{"formula": "Cu (copper)", "sg": "Fm-3m", "case": "substitutional W-F pair (both on Cu sites), 108-site supercell", "xc": "RPBE on rescaled r2SCAN geometries", "remark": "not checked against measurements; only an order of magnitude, with no vibrational entropy", "common logarithm of the equilibrium pair formation constant at 100 °C (pairs over the product of unbound solutes, each normalised per host atom, at infinite dilution)": 2.1, "common logarithm of the equilibrium pair formation constant at 400 °C (pairs over the product of unbound solutes, each normalised per host atom, at infinite dilution)": 1.1}